First-principles data

Task: estimate the r²SCAN result for CuGa3Rh4 (R-3m, rhombohedral) (remark: metallic, and in good metals electrons carry most of the heat).
Answer: bulk modulus divided by modulus of rigidity 2.43, longitudinal speed of sound 5.56 km/s, transverse speed of sound 2.86 km/s, mean sound velocity vm 3.21 km/s, TD 403 K and theoretical minimum κL 1.1 W/mK

Q: What does r²SCAN give for Ag3Bi (P6_3/mmc, hexagonal)?
A: The ⟨q_Bader⟩(Ag) is -0.03 e and the ⟨q_Bader⟩(Bi) is 0.09 e.

Q: What does r2SCAN+U shifted to the HSE06 gap give for BiFe2O6Sn (P1, triclinic)?
A: The n(0) is 2.28, the high-frequency dielectric constant is 5.22, the RI at 589 nm is 2.41, the long-wavelength Δn is 0.062, the 589 nm birefringence is 0.069 and the energy at which direct absorption first reaches 1 per micrometre is 3.06 eV.

Q: What does HSE give for F6RbTlZn (P312, trigonal)?
A: The computed bandgap energy is 5.2 eV.

Task: estimate the r²SCAN result for GeHLaMg (P4/nmm, tetragonal).
Answer: real part of the dielectric constant at a wavelength of 633 nm 15 and optical dielectric constant (imaginary part, 633 nm) 23

Task: estimate the r²SCAN result for Ge4La2Ni3Zn (P-4m2, tetragonal).
Answer: interband ε2 at 3 eV 13 and interband ε2 at 5 eV 11

Q: What does r2SCAN+U shifted to the HSE06 gap give for Mg2Mn3O7 (P-1, triclinic)?
A: The n(0) is 2.16, the high-frequency dielectric constant is 4.68, the RI at 589 nm is 2.36, the long-wavelength Δn is 0.301, the 589 nm birefringence is 0.420 and the energy at which direct absorption first reaches 1 per micrometre is 2.35 eV.

Q: What does r²SCAN give for LaNi3 (R-3m)?
A: The volume is 17 A^3/atom.

Task: estimate the r²SCAN result for Au8CaLa2 (C2/m, monoclinic).
Answer: real part of the dielectric constant at a wavelength of 633 nm -6.9 and optical dielectric constant (imaginary part, 633 nm) 13

Task: estimate the HSE result for AgCl8Cu2Zr (P-1, triclinic).
Answer: computed bandgap energy 1.0 eV

Task: estimate the r²SCAN result for Zr2MnRu5B2 (P4/mbm).
Answer: E_form -0.6 eV atom⁻¹

Task: estimate the r²SCAN result for AgGa2Sc4Zn (R-3m, rhombohedral) (remark: metallic, and in good metals electrons carry most of the heat).
Answer: bulk modulus divided by modulus of rigidity 1.79, longitudinal speed of sound 5.28 km/s, transverse speed of sound 2.99 km/s, mean sound velocity vm 3.33 km/s, TD 371 K and theoretical minimum κL 0.88 W/mK

Task: estimate the r²SCAN result for PdPtSr2 (Fm-3m, cubic).
Answer: perceptual lightness L* 81, a* (CIELAB colour) 0.00, b* value 8 and colour coordinate C* (CIELAB) 8

Q: What does r2SCAN+rVV10 give for Pb2Se8Zr3 (C2/m, monoclinic)?
A: The E_form is -1.2 eV atom⁻¹.

Q: What does r²SCAN give for Mg2NiPdRh2Zn2 (P-4m2, tetragonal)?
A: The perceptual lightness L* is 80, the a* (CIELAB colour) is 0.00, the b* value is 3 and the colour coordinate C* (CIELAB) is 3.

Q: What does r²SCAN give for Rb2RhNp3O12 (P-1)?
A: The E_form is -2.5 eV atom⁻¹.

Task: estimate the r²SCAN result for BaZrSi3O9 (P-6c2).
Answer: elastic stiffness constant C11 171 GPa, elastic stiffness constant C12 68.6 GPa, elastic stiffness constant C13 79.6 GPa, elastic stiffness constant C33 188 GPa and elastic stiffness constant C44 51.6 GPa

Q: What does r²SCAN give for BaMn2NdO5 (P4/mmm, tetragonal)?
A: The ⟨μ_spin(Mn)⟩ including induced moments is 4.34 Bohr magnetons.

Task: estimate the r2SCAN+rVV10 shifted to the HSE06 gap result for Li2CaNpBr8 (P-1).
Answer: energy at which direct absorption first reaches 1 per micrometre 3.06 eV, computed offset of the absorption onset above the band gap 0.20 eV, energy at which direct absorption first reaches 10 per micrometre 4.44 eV, absorption coefficient at 589 nm from direct transitions 0.00 per μm and maximum theoretical PV efficiency for a 0.5-micrometer-thick absorber (direct absorption only) 3.9 %

Q: What does r²SCAN give for FeN2Sr (P-1, triclinic)?
A: The elastic stiffness constant C11 is 136 GPa, the elastic stiffness constant C12 is 47.8 GPa, the elastic stiffness constant C13 is 55.3 GPa, the elastic stiffness constant C22 is 138 GPa, the elastic stiffness constant C23 is 77.2 GPa and the elastic stiffness constant C33 is 189 GPa.

Q: What does r²SCAN give for CoSi3Th (I4mm, tetragonal)?
A: The density of states at the Fermi energy including spin-orbit interaction is 0.30 per eV per atom.

Task: estimate the r²SCAN result for Ir6ScZr (P4/mmm, tetragonal).
Answer: real part of the dielectric constant at a wavelength of 633 nm -3.3 and optical dielectric constant (imaginary part, 633 nm) 27

Q: What does r²SCAN give for HfNbRu2 (Fm-3m, cubic)?
A: The volume is 16 A^3/atom.

Q: What does r²SCAN give for Ba2InO6Pd (Fm-3m, cubic)?
A: The E_form is -1.8 eV atom⁻¹.